HSE predicts that TiPN3 (Cc) has a computed electronic band gap of 3.45 eV. HSE predicts that Rb₃Sn₂Br₉ (P3m1) has a computed electronic band gap of 1.11 eV.